Computed values

We ran r²SCAN+rVV10 on the reaction HfCp(OMe)3 → C8H13HfO3* + H* (by C-H scission, on the surface's metal atoms; HfCp(OMe)3 = (cyclopentadienyl)trimethoxohafnium) on clean c-TaN(100), distorted (surface cell area 1.54 nm²) (remark: a structure isn't fully relaxed; the ideal slab's distortion is peculiar to this cell) and found that its q_B(reacting Ta, TS) from Bader charge analysis is 1.78 e, its q_B(reacting C, TS) from Bader charge analysis is -0.53 e and its q_B(reacting H, TS) from Bader charge analysis is -0.16 e.